Simulation summary

formula & space group & functional & result \\
\hline
orthorhombic C$_{3}$H$_{5}$N$_{3}$O$_{8}$ & Cmc2$_{1}$ & r²SCAN+rVV10 & electron DOS mass m$_{de}$ 14 mₑ; effective conduction band density of states (300 K) 1.3e+21 per cm³; ΔE to next CB 0.00 eV; effective hole mass 12 mₑ; m$_{h}$* (DOS) 17 mₑ; 300 K effective density of valence-band states N$_{V}$ 1.7e+21 per cm³ \\
monoclinic Ba1 Ga2 O6 Si1 & C2/c & r2SCAN & electron DOS mass m$_{de}$ 0.44 mₑ; effective conduction band density of states (300 K) 7.4e+18 per cm³; ΔE to next CB 1.55 eV; effective hole mass 3.3 mₑ; m$_{h}$* (DOS) 3.4 mₑ; 300 K effective density of valence-band states N$_{V}$ 1.6e+20 per cm³ \\
orthorhombic Y3 Zn8 & Immm & r2SCAN & elastic stiffness C11 81.1 GPa; elastic stiffness C12 57.6 GPa; elastic stiffness C13 71.7 GPa; elastic stiffness C22 144 GPa; elastic stiffness C23 50.1 GPa; elastic stiffness C33 134 GPa \\
Rb4HfO4 & P-1 & r2SCAN & V$_{zz}$ at the Hf nucleus -10.1 ×10²¹ V/m²; EFG asymmetry parameter η at the Hf site 0.79; size of the Hf NMR quadrupolar coupling C$_{Q}$ 825 MHz; highest ν$_{NQR}$(Hf) 165 MHz \\
monoclinic Cl1 H2 Lu1 O2 & P2$_{1}$/m & r²SCAN+rVV10 shifted to the HSE06 gap & refractive index at 589 nm for light polarized almost perpendicular to the bc plane 1.81; index of refraction for b-polarized light (589 nm) 1.87; refractive index (589 nm, 6° from c) 1.88 \\
orthorhombic In1 S4 Sc1 Zn1 & Imma & r²SCAN shifted to the HSE06 gap & long-wavelength refractive index 2.51; optical dielectric constant 6.31; refractive index n (λ = 589 nm) 2.69; static electronic birefringence 0.030; optical birefringence at 589 nm 0.046; direct absorption onset at α = 1 μm⁻¹ 2.66 eV \\
triclinic Ir1 O12 P3 Ta1 & P1 & r²SCAN shifted to the HSE06 gap & calculated E$_{onset}$ − E$_{g}$ 0.02 eV; direct absorption onset at α = 10 μm⁻¹ 1.92 eV; direct optical absorption coefficient α at λ = 589 nm 4.0 per μm; ideal solar conversion efficiency of a 0.5 micron thick PV cell without phonon-assisted absorption 14.7 % \\
monoclinic O6 Pb3 Rb2 & C2/m & r2SCAN & volume per atom 18.9 Å^3/atom \\
Nb6NiC4 & Cmcm & r2SCAN & CIELAB lightness L* 77; a* (CIELAB colour) 0.00; color parameter b* 5; chroma (C*$_{ab}$) 5 \\
cubic Dy3 Se4 & I-43d & r2SCAN & V$_{zz}$ at the Se nucleus 3.31 ×10²¹ V/m²; EFG asymmetry parameter η at the Se site 0.00 \\
RbMnCl3·2H2O & P-1 & r²SCAN+U & conduction-band effective mass 0.46 mₑ \\
cubic Ag1 Bi1 Sr2 & Fm-3m & r²SCAN+rVV10 & B/G ratio 1.54; longitudinal sound velocity v$_{L}$ 3.22 km/s; transverse speed of sound 1.90 km/s; average sound velocity 2.11 km/s; Debye temperature T$_{D}$ 198 K; minimum lattice thermal conductivity 0.39 W/m·K \\